When wz-AlN with a cation-site Gd concentration of 33.3% ((0001) film, equibiaxial strain +1%, one SQS realization, cell contents Al32Gd16N48) is calculated with GGA-PBEsol (remark: not checked against measurements), the longitudinal sound speed along c at open circuit is 6.68 km/s.

We ran r2SCAN meta-GGA on an O atom (bonded to 3 Ga; 2.81 Å from the defect) at an O vacancy (charge 0; the missing O was bonded to 3 Ga; nearest metals Ga at 1.6 Å, Ga at 1.6 Å, Ga at 3.0 Å, Ga at 3.1 Å and Ga at 3.8 Å) in Ga2O3 in the amorphous state (remark: not checked against measurements; a learned potential made the glass; with the core hole its sign may differ) and found that its initial-state O 1s binding-energy shift (relative to its element's mean in the defect-free film) is -0.01 eV and its initial-state O 1s binding-energy shift (relative to the same atom without the defect) is -0.10 eV.

When wz-AlN with a cation-site Sc concentration of 25% ((0001) film, equibiaxial strain +2%, one SQS realization, cell contents Al36Sc12N48) is calculated with r2SCAN+rVV10 (remark: this method missed its lab check), the electromechanical coupling kt² is 25.9 %.

When SiHI2* on the Si-terminated RhSi(011) surface (MnP structure type, axes b < a < c) is calculated with r2SCAN+rVV10//rev-vdW-DF2 (remark: the same calculation in rev-vdW-DF2 missed its lab check; some starts fell apart, so it may be short-lived), the formation energy (against HI(g), SiH4(g) and H2(g)) is -3.42 eV.

When the ferroelectric orthorhombic phase of ZrO2 with 12.5% Ce on cation sites, the dopants filling neighbouring cation layers perpendicular to [010] one after another (no applied stress, Zr28Ce4O64 supercell, polarity inversion in 32 f.u. via the lowest-energy unconstrained route found) is calculated with HSE06 on r2SCAN+rVV10 geometries (remark: not checked against measurements), the switching barrier is 19.2 meV per formula unit.

When the reaction Ru(tmm)(CO)3 → Ru(tmm)(CO)2* + CO (Ru(tmm)(CO)3 = tricarbonyl(trimethylenemethane)ruthenium) at a full inhibitor layer of acetylacetone (enol) (bound by Hacac + OH* → C5H7O2* + H2O; 3.0 per nm²), less one molecule per cell, on hydroxylated m-ZrO2(-111) with 4.5 bridging OH/nm² (simulation cell cross-section 1.33 nm²) is calculated with r2SCAN+rVV10 (remark: not checked against measurements; a spectator ligand has slipped on or left its metal; the reference layer relaxed to a lower form), the transition-state energy (relative to the separated reactants) is 1.33 eV, the activation barrier (from the adsorbed state) is 1.93 eV, the shift of the transition-state energy by the inhibitor (inhibited less uninhibited surface, each at its best site) is 0.63 eV, the reaction energy (from the separated reactants to the adsorbed products) is 0.99 eV and the reaction energy (from the separated reactants to the separated products) is 1.17 eV.

When Cu_6 cluster adsorbed on Ta(110) (unreacted on the surface) is calculated with GGA-PBEsol (remark: the same calculation in r2SCAN+rVV10 missed its lab check), the energy of the heaped or upright form less the flat-lying form is 0.97 eV.

When a C vacancy with 4 N in place of 4 Si beside it near the interface of SiO2 on the polar faces of 4H-SiC (3.8 Å into the 4H-SiC from interface 1, the Si face, (0001), of 4H-SiC against SiO2) is calculated with HSE06 hybrid DFT (remark: one site in one model; this method missed its lab check), the isotropic C-13 hyperfine coupling of the atom with the most spin (charge state +1) is 150.8 MHz.

We ran r2SCAN meta-GGA on Ni2Si2Y (I4/mmm) (remark: not checked against measurements) and found that its share of the Fermi surface area (open sheets) is 79 % and its share of the Fermi surface area (closed hole pockets) is 22 %.

When the gas-phase reaction BiH2(NHtBu) → BiH2(NH2) + Me2C=CH2 is calculated with r2SCAN-D4//PBE0-D3(BJ) (remark: not checked against measurements), the reaction enthalpy at 298 K is 62.0 kJ/mol.

When self-trapped holes (a peroxide at charge +2) in amorphous In-Zn oxide (In:Zn = 2:1) (mean over sites at the top of the valence band) is calculated with HSE06 (relaxed in HSE06) (remark: a learned potential made the glass; not checked against measurements, and a related check on crystals missed), the effective correlation energy U is -0.94 eV.

We ran r2SCAN meta-GGA on an H atom (of a hydroxyl; nearest O at 0.986 and 1.80 Å; its O has Zn at 1.93 Å (which has 4 O), In at 2.08 Å (6 O)) at interstitial H (charge +1; as a hydroxyl; nearest metals Zn at 2.5 Å, In at 2.6 Å, Ga at 3.0 Å, In at 3.0 Å and In at 3.2 Å) in InGaZnO4 in the amorphous state (remark: such values missed their lab check, which had only other elements; a learned potential made the glass; includes a lasting rearrangement of the glass) and found that its quadrupole coupling C_Q of ²H is 0.230 MHz and its field-gradient asymmetry η is 0.09.

We ran HSE06 on r2SCAN geometries on a Zn atom (bonded to 4 O; 3.71 Å from the defect) at an O vacancy holding one H (charge +1; as H on metal; the missing O was bonded to 1 In, 1 Ga and 2 Zn; nearest metals Ga at 1.7 Å, In at 2.2 Å, Zn at 2.9 Å, Zn at 3.0 Å and Zn at 3.0 Å) in amorphous In-Ga-Zn-O (In:Ga:Zn = 3:1:2) (remark: such values missed their lab check; a learned potential made the glass; includes a lasting rearrangement of the glass) and found that its quadrupole coupling C_Q of ⁶⁷Zn is -24.3 MHz.

When the surface reaction CH2CHC(O)CHCCHC_ads → CHCHC(O)CHCCHC_ads + H_ads on single-crystal Ru(0001) is calculated with harmonic transition-state theory on rev-vdW-DF2 (remark: this method missed its lab check on barriers), the log10 of the forward rate constant in s⁻¹ (200 °C) is 10.2, the log10 of the forward rate constant in s⁻¹ (300 °C) is 10.7, the log10 of the forward rate constant in s⁻¹ (400 °C) is 11.1 and the log10 of the backward rate constant in s⁻¹ (300 °C, per site at unit coverages) is 7.4.

When one adsorbed Cu atom at a step along the close-packed direction of Cu(100) with an alternating Cu–Mg edge is calculated with r2SCAN+rVV10 (remark: the adatom is metastable, as it's lower once it enters or rearranges the surface; the added element's arrangement is assumed), the energy at the step's foot relative to the terrace is -0.556 eV.

When the reaction [C5H7O2]* + MoOCl4 → Cl* + [C5H7O2]MoOCl3* at a full inhibitor layer of acetylacetone (enol) (bound by Hacac + OH* → C5H7O2* + H2O; 3.6 per nm²) on amorphous Al2O3 with 7.2×10¹⁴ OH/cm² (simulation cell cross-section 1.11 nm²) is calculated with optB88-vdW//r2SCAN+rVV10 (remark: not checked against measurements; a higher saddle may lie on the way; an unconfirmed saddle; one patch of a glass that a learned potential made; the adsorbed precursor is ionized, so this holds only at about one per cell; the slab has a lower form), the activation barrier (from the adsorbed state) is 3.15 eV.

When a neutral P atom on Si's site in hydrogen-passivated silicon (110) surface (periodic surface cell, 1.25 nm²) is calculated with HSE06-D3(BJ)//r2SCAN+rVV10 (remark: r2SCAN+rVV10 missed its lab check; its electronic state is in doubt), the segregation energy from the sixth atomic layer to the top atomic layer (negative if favourable) is 0.15 eV, the segregation energy from the sixth atomic layer to the second atomic layer (negative if favourable) is 0.05 eV, the segregation energy from the sixth atomic layer to the third atomic layer (negative if favourable) is 0.02 eV, the segregation energy from the sixth atomic layer to the fourth atomic layer (negative if favourable) is -0.01 eV and the segregation energy from the sixth atomic layer to the top atomic layer, with that site's H gone to the gas as ½ H2 (negative if favourable) is -0.91 eV.

We ran r2SCAN+rVV10 on GaCl3 on the unpassivated (111) face of bixbyite-phase In2O3 (molecular adsorption, coverage 0.56 nm⁻²) and found that its shortest bond from adsorbate Cl to surface In is 2.72 Å, its shortest bond from adsorbate Ga to surface O is 1.85 Å and its largest change in Ga-Cl bond length on adsorption is 0.271 Å.

We ran r2SCAN on HSE06 geometries on V_P in 3C-GaP (spin-1/2 center with charge -2 and roughly C2 symmetry) (remark: this charge is never the stable one) and found that its net spin on all the Ga atoms is 0.60 electrons and its net spin on all the P atoms is 0.40 electrons.

When an In atom (bonded to 6 O; 3.63 Å from the defect) at an O vacancy holding two H (charge 0; as two H on metals; the missing O was bonded to 4 In; nearest metals In at 2.2 Å, In at 2.2 Å, In at 2.2 Å, In at 2.3 Å and In at 3.7 Å) in amorphous In-Ga-Zn-O (In:Ga:Zn = 4:1:1) is calculated with r2SCAN meta-GGA (remark: such values missed their lab check, which had only other elements; a learned potential made the glass; includes a lasting rearrangement of the glass), the quadrupole coupling C_Q of ¹¹⁵In is -182 MHz and the field-gradient asymmetry η is 0.81.

When the gas-phase dissociative electron attachment e⁻ + EtC≡CEt → CH3CH2CC + C2H5⁻ (parent molecule: 3-hexyne) is calculated with r2SCAN-D4//ωB97X-D3(BJ) (remark: not checked against measurements), the thermochemical threshold energy at 0 K is 5.45 eV.

We ran r2SCAN+rVV10 on magnesium-doped HfO2 in the polar Pca2_1 phase, Mg on 6.25% of cation sites with compensating V_O on 3.12% of O sites ((111) film, equibiaxial strain +2%, one SQS realization, cell contents Hf30Mg2O62) and found that its volume per cation site is 33.70 Å³, its mean polar displacement of the anions from their fluorite sites is 0.227 Å and its mean in-plane stress (positive if tensile) is 6.0 GPa.

We ran transition-state theory on optB88-vdW//r2SCAN+rVV10 on PH3 adsorbed on 2×1-reconstructed Ge(100) with both atoms of each dimer terminated by one H apiece (1.28 nm² supercell, gas pressure 10 Pa) (remark: not checked against measurements) and found that its log10 of the equilibrium fractional coverage by the intact molecule, ignoring reactions (250 °C) is -8.1.

When bis(ethylcyclopentadienyl)ruthenium adsorbed on a full inhibitor layer of butanoic acid (bound by nPrCOOH + NH2* → C4H7O2* + NH3; 4.3 per nm²) on amorphous Si3N4 with 4.3 NH2 and 4.3 NH per nm² (1.16 nm² cell, gas at 10 Pa) is calculated with transition-state theory on rev-vdW-DF2//r2SCAN+rVV10 (remark: not checked against measurements; one patch of a glass that a learned potential made; the slab has a lower form; with estimated vibrations), the log10 of the equilibrium fractional coverage by the intact molecule, ignoring reactions (250 °C) is -8.1.

When interstitial Sn diffusion in AlN2Ti (I41/amd) (alloy with ordered site occupancies) is calculated with r2SCAN meta-GGA (remark: not checked against measurements; a lower, disordered structure isn't counted), the migration barrier (in all three dimensions) is 1.83 eV, the solution energy at the highest saddle (against bulk Sn) is 16.44 eV, the energy of the true interstitial above the lowest form, where it takes a host atom's site is 1.11 eV and the migration barrier as a true interstitial, never resting on a host atom's site is 1.06 eV.

We ran HSE06 on r2SCAN geometries on Si (Fd-3m) with Al on 1.85% of the Si sites (9.2×10²⁰ cm⁻³) (periodic array of neutral dopants, at the undoped r2SCAN lattice, no spin-orbit coupling) (remark: not checked against measurements) and found that its Fermi level below the valence band edge (undoped host with as many holes in rigid bands) is 0.283 eV and its density of states at the Fermi level (undoped host with as many holes in rigid bands) is 5.1e+21 per eV per cm³.

We ran r2SCAN meta-GGA on an In atom (bonded to 4 O and 1 H; to 5 O without the defect; 1.79 Å from the defect) at an O vacancy holding one H (charge +1; as H on metal; the missing O was bonded to 2 In and 2 Zn; nearest metals In at 1.9 Å, Zn at 1.9 Å, In at 2.4 Å, Zn at 2.4 Å and Zn at 3.7 Å) in amorphous In-Ga-Zn oxide (In:Ga:Zn = 2:1:3) (remark: such values missed their lab check, which had only other elements; a learned potential made the glass) and found that its quadrupole coupling C_Q of ¹¹⁵In is -273 MHz and its field-gradient asymmetry η is 0.58.

When gas-phase fragmentation of the SnF3Br⁻ anion to SnF2Br⁻ and atomic fluorine is calculated with ωB97M-V//ωB97X-D3(BJ) (remark: not checked against measurements), the dissociation energy at 0 K is 3.03 eV.

When the reaction Al(CH3)3(g) → Al(CH3)2* + CH3* (dissociative adsorption; Al(CH3)2 goes to the N atom and CH3 to the Ga atom) at two top atoms that surface each other across a trough (bare Ga and bare N) on clean GaN(10-10) (1.32 nm² cell) is calculated with r2SCAN+rVV10, the Bader charge of the reacting Ga atom at the transition state is 1.59 e, the Bader charge of the reacting N atom at the transition state is -1.80 e, the Bader charge of the reacting Al atom at the transition state is 2.40 e and the Bader charge of the reacting C atom at the transition state is -0.73 e.

When the reaction O-H* + MoO2Cl2 → O-MoO2Cl* + HCl at a full inhibitor layer of trimethoxy(propyl)silane (bound by Si(nPr)(OMe)3 + H* → SiC5H13O2* + CH4O; 2.8 per nm²), less one molecule per cell, on amorphous SiO2 with 4.1 OH per nm² (1.45 nm² cell, gas at 10 Pa) is calculated with transition-state theory on r2SCAN+rVV10 (remark: not checked against measurements; one patch of a glass that a learned potential made; the slab has a lower form; with estimated vibrations), the log10 of the rate constant of desorption of the gaseous product in s⁻¹ (400 °C) is 12.6 and the log10 of the reaction probability per collision (400 °C) is -4.6.

We ran HSE06 hybrid DFT on Ca and Hf co-doped wurtzite GaN (8.33% and 8.33% of cation sites, respectively) (no applied stress, one SQS realization with cell contents Ga40Ca4Hf4N48) (remark: not checked against measurements) and found that its lattice constant a is 3.271 Å and its lattice constant c is 5.230 Å.

When the coherent twin boundary through the cations on (111) in HfC (Fm-3m) is calculated with RPBE on r2SCAN geometries (remark: not checked against measurements), the fault energy is 811 mJ/m².